Calculated properties

At the r2SCAN+U level, calcite-type FeBO3 in R-3c shows an energy lowering from the most stable collinear to a spiral spin structure of 0.0 meV per magnetic atom, a fraction of the spin-twist energy cost canceled by competing exchange interactions of 15 %, an angular deviation δθ from collinearity for the nearest twisted spin pair in the magnetic spiral of 0.00 degrees and a magnitude of the spin-spiral wave vector q of 0 ° per nm.
At the r2SCAN+U level, Ni$_2$FeSbO$_6$ in R3 shows an energy lowering from the most stable collinear to a spiral spin structure of 0.0 meV per magnetic atom, a fraction of the spin-twist energy cost canceled by competing exchange interactions of 0.00 %, an angular deviation δθ from collinearity for the nearest twisted spin pair in the magnetic spiral of 0.00 degrees and a magnitude of the spin-spiral wave vector q of 0 ° per nm.
At the r2SCAN+U level, CaVSiO$_5$ in P2$_1$/c shows an energy lowering from the most stable collinear to a spiral spin structure of 0.0 meV per magnetic atom, a magnitude of the spin-spiral wave vector q of 0 ° per nm, an angular deviation δθ from collinearity for the nearest twisted spin pair in the magnetic spiral of 0.00 degrees and a fraction of the spin-twist energy cost canceled by competing exchange interactions of 60 %.
According to r2SCAN, the zinc manganese oxide ZnMnO$_3$ in R$\bar{3}$ has an energy lowering from the most stable collinear to a spiral spin structure of 0.2 meV per magnetic atom.
According to r2SCAN, the Fe-Al compound Fe$_5$Al$_6$ in Immm has an energy lowering from the most stable collinear to a spiral spin structure of 0.0 meV per magnetic atom, an angular deviation δθ from collinearity for the nearest twisted spin pair in the magnetic spiral of 0.00 degrees and a magnitude of the spin-spiral wave vector q of 0 ° per nm.
At the r2SCAN+U level, the copper magnesium vanadium oxide CuMg$_2$V$_2$O$_8$ in P2$_1$/c shows an energy lowering from the most stable collinear to a spiral spin structure of 0.0 meV per magnetic atom, an angular deviation δθ from collinearity for the nearest twisted spin pair in the magnetic spiral of 0.00 degrees and a magnitude of the spin-spiral wave vector q of 0 ° per nm.
At the r2SCAN+U level, the manganese tin oxide Mn$_2$Sn$_3$O$_8$ in P6$_3$mc shows an energy lowering from the most stable collinear to a spiral spin structure of 0.0 meV per magnetic atom, a magnitude of the spin-spiral wave vector q of 0 ° per nm, an angular deviation δθ from collinearity for the nearest twisted spin pair in the magnetic spiral of 0.00 degrees and a fraction of the spin-twist energy cost canceled by competing exchange interactions of 60 %.
According to r2SCAN+U, the yttrium molybdenum oxide YMoO$_3$ in Pnma has an energy lowering from the most stable collinear to a spiral spin structure of 0.0 meV per magnetic atom, a fraction of the spin-twist energy cost canceled by competing exchange interactions of 10 %, an angular deviation δθ from collinearity for the nearest twisted spin pair in the magnetic spiral of 0.00 degrees and a magnitude of the spin-spiral wave vector q of 0 ° per nm.
According to r2SCAN, the gadolinium indium oxide Gd$_3$InO$_6$ in Ia$\bar{3}$ has an energy lowering from the most stable collinear to a spiral spin structure of 0.0 meV per magnetic atom, a magnitude of the spin-spiral wave vector q of 0 ° per nm and an angular deviation δθ from collinearity for the nearest twisted spin pair in the magnetic spiral of 0.00 degrees.
According to r2SCAN, the Fe-Ir compound Fe$_2$Ir$_3$ in I4/mmm has an energy lowering from the most stable collinear to a spiral spin structure of 0.0 meV per magnetic atom, a magnitude of the spin-spiral wave vector q of 0 ° per nm, an angular deviation δθ from collinearity for the nearest twisted spin pair in the magnetic spiral of 0.00 degrees and a fraction of the spin-twist energy cost canceled by competing exchange interactions of 25 %.
At the r2SCAN level, In3CrO6 in R-3 shows an energy lowering from the most stable collinear to a spiral spin structure of 0.0 meV per magnetic atom, a fraction of the spin-twist energy cost canceled by competing exchange interactions of 0.00 %, an angular deviation δθ from collinearity for the nearest twisted spin pair in the magnetic spiral of 0.00 degrees and a magnitude of the spin-spiral wave vector q of 0 ° per nm.